Calculated properties

At the dielectric-dependent r2SCAN hybrid on r2SCAN geometries level, O on C's site at the Si core of the 90° Shockley partial in SiC (space group F-43m) (Burgers vector 1/6⟨112⟩, line along ⟨110⟩, glide plane (111), core structure: glide set, with the double-period reconstruction, one defect per 12.3 Å of line) (remark: the same calculation in r2SCAN missed its lab check in Si) shows an Eb to the dislocation (q = +2, Eb > 0 attractive) of 0.81 eV.
According to PBEsol on HSE06 geometries, the complex formed by a substitutional Sc impurity at the Hf site and a substitutional Si impurity at the Hf site in HfO2 (hafnium oxide) (space group No. 29) (charge 0, spin 1/2, about C1 symmetry, nucleus: Hf with 7 O at 2.05 to 2.37 Å, 3.57 Å from the atom with the most spin) (remark: a lower, rearranged state exists; the electron may be partly the host's own) has a Voronoi atomic spin population ρ of -0.001 electrons.
At the ωB97M-V/SMD//B3LYP-D4 level, the first intermediate in the aqueous cleavage of the Si-O bond of Si(OH)3-OGe(OH)3 (a cluster model of SiGe's oxide) by H2F3⁻ (3 further explicit waters, etchant at 1 mol/L, associative path; at this point: adduct) shows a Wiberg index of the scissile Si–O bond to the leaving group of 0.51, an IAO-derived charge of the silicon center of 1.91 e, an IAO-derived partial atomic charge on the O being displaced of -0.94 e and a Wiberg bond order of the new Si–F bond of 0.49.
At the B3LYP-D4/C-PCM with no outer waters level, aqueous [NbO(H2PO4)2(OH)(H2O)2] (distorted octahedral, singlet, ligand bound by 2 phosphoryl O, protonated at phosphoryl O ×4; ligand, in any protonation state: phosphate) shows a largest harmonic vibrational wave number ν̃ of 3803 cm^-1.
According to DD-PBE0 on HSE06 geometries, the complex formed by a substitutional C impurity at the N site and a N-on-O antisite in Si2N2O (disilicon dinitride oxide) (space group No. 36) (charge -1, spin 1/2, about C1 symmetry, nucleus: C with 3 Si at 1.79 to 1.82 Å, part of the defect and with the most spin) has an isotropic ¹³C hyperfine coupling constant of 60.8 MHz, a b(¹³C) (where A∥ = a + 2b) of 65.2 MHz and a Voronoi atomic spin population ρ of 0.767 electrons.
According to rev-vdW-DF2, the reaction MoHCp(CO)3* → MoCp(CO)3* + H* on Mo(110) precovered with 1.7 (Cp) per nm² (simulation cell of 1.75 nm² in the surface plane) (remark: this method missed its lab check on clean surfaces' barriers; an adsorbed state may be short-lived; it may split as it lands) has an activation barrier relative to the adsorbed reactant of 0.00 eV.
At the DFT-r2SCAN level, an In atom (bonded to 5 O; 3.51 Å from the defect) at interstitial H (charge -1; as a hydroxyl; nearest metals Zn at 2.1 Å, Zn at 2.4 Å, In at 2.7 Å, In at 2.8 Å and In at 2.9 Å) in amorphous In-Zn oxide (In:Zn = 2:1) (remark: not checked against measurements; a learned potential made the glass; it may ionize in a larger cell; metals trap two of the electrons, and in HSE06 such forms are almost never as stable as charge +1; without the cell's charged background, about 0.2 eV higher per unit of positive charge; with the core hole its sign may differ) shows an initial-state ΔBE(In 1s) vs. the In mean in the defect-free film of 0.11 eV and an In 1s BE shift (initial state only, same atom, defective minus pristine) of 0.12 eV.
At the PBE0-D3(BJ)//ωB97X-D3(BJ) level, the gas-phase dissociative electron attachment e⁻ + TiCl3(Me-amd) → TiCl2(Me-amd) + Cl⁻ (Me-amd: N,N'-dimethylacetamidinato) (remark: not checked against measurements) shows a reaction threshold energy from thermochemistry at 0 K of -0.20 eV.
At the HISS level, a vacancy of O in rutile TiO2 (space group P42/mnm) (net spin 0 μB at charge +2 and 1 μB at charge +1) (remark: depends on the cell's size; the host also self-traps holes; such barriers missed their lab check, and real ones can be far lower) shows a classical thermal barrier for hole capture from the 1D configuration-coordinate model, starting charge state +1 of 1.39 eV.
According to transition-state theory on r2SCAN+rVV10, a single Ag adatom on 3% biaxially tensile-strained Al(111) (remark: not checked against measurements; only a scale, as the barrier is under 3 kT) has a single-path hopping rate in the most favourable direction at 25 °C of 1.1e+11 s⁻¹, a single-path hopping rate in the most favourable direction at 100 °C of 1.8e+11 s⁻¹, a single-path hopping rate in the most favourable direction at 250 °C of 3.4e+11 s⁻¹ and a single-path hopping rate in the most favourable direction at 400 °C of 4.7e+11 s⁻¹.
According to PBEsol ΔSCF on r2SCAN+rVV10 geometries, an N atom (in NH2; bonded to 2 H, and to 2 In of the surface) of the adsorbed product of the step OH* + NH3 → NH2* + H2O on hydroxyl-terminated bixbyite In2O3(111) with 3.4 bridging OH groups per square nanometer (coverage = 0.56/nm2) (remark: not checked against measurements; the product may have lower forms) has a ΔEB(N 1s) relative to N bound to 3 H in NH3(g) of -3.12 eV.
According to r2SCAN+rVV10 with spin–orbit coupling, substitutional Nb on the Pt site in freestanding 1T-PtS2 monolayer (remark: such values missed their lab check) has an E(0/+) - E_VBM of 0.89 eV, an E_CBM - E(0/+) of 1.13 eV, a CTL (+1/0) w.r.t. vacuum of -5.71 eV, an E(-/0) - E_VBM of 2.17 eV, an E_CBM - E(-/0) of -0.15 eV and a CTL (0/-1) w.r.t. vacuum of -4.43 eV.
At the DFT-PBEsol level, the band of the bend of GeH bonded to three Ge (2 modes per cell) beside the reacting site before the step GeH4(g) → GeH3* + H* (at two bonded surface atoms (bare Ge and bare Ge)) on otherwise hydrogen-terminated Ge(110) surface (lateral cell size 1.4 nm²) shows an intensity-weighted harmonic frequency ΣI_iω_i/ΣI_i of 546 cm^-1.
At the HSE06 on r2SCAN geometries level, interstitial Ar at the perfect 60° dislocation in Si (silicon) (space group No. 227) (Burgers vector 1/2⟨110⟩, line along ⟨110⟩, glide plane (111), core structure: glide set, with a 5/7 ring and its core atoms paired along the line, one defect per 15.4 Å of line) (remark: not checked against measurements) shows a ground-state charge of the core-segregated defect with EF at the middle of the band gap of 0.00 e, a stable q (bulk site, EF − EV = Eg/2) of 0.00 e, a charge transition level ε(+2/+1) in the bulk, relative to the VBM of 0.14 eV and a charge transition level ε(+1/0) in the bulk, relative to the VBM of 0.29 eV.
At the r2SCAN+rVV10 level, the reaction Si-O + HF → Si-F + H-O of one molecule with one Si-O bond in vitreous La2Si2O7 (at the saddle point for breaking a typical 1.66 Å bond between the Si under attack (4 O neighbors) and the leaving O (2 Si neighbors, bond angle 118°)) (remark: a learned potential made the glass; other bonds change too; the highest of 2 saddles; the attacked bond doesn't fully break) shows a net atomic charge on the attacked Si (Bader) of 3.21 e, a leaving O Bader charge of -1.57 e, a QTAIM charge of the molecule's F atom of -0.84 e and a transferred-H Bader charge of 0.69 e.
According to PBEsol ΔSCF on r2SCAN+rVV10 geometries, a C atom (in CH3AlCl; bonded to 3 H and Al) of reacted AlMe2Cl (split into CH3AlCl (on O) and C2H6 (with CH3 from the slab, with no bond to the surface)) on α-cristobalite SiO2(101) with 4.9 OCH3 per nm² (coverage 0.61 per nm²) (remark: not checked against measurements; other products may be lower) has a C 1s binding energy shift relative to C bonded to 3 H and Al in gas-phase AlMe2Cl of -1.91 eV.